| Compound | Symmetry | Functional | E_form [eV/atom] |
|---|---|---|---|
| BaYSe₂ | R3̄m, #166 | r2SCAN+rVV10 | -2.21 |